DFT results

wurtzite ZnO alloyed with Mg at 16.7% of the cation sites, (0001) film, in-plane biaxial strain +1%, a single quasi-random Zn<sub>40</sub>Mg<sub>8</sub>O<sub>48</sub> configuration / DFT-LDA (remark: not checked against measurements) / static k value perpendicular to the c-axis at fixed strain 8.49 / static k value along c at fixed strain 9.45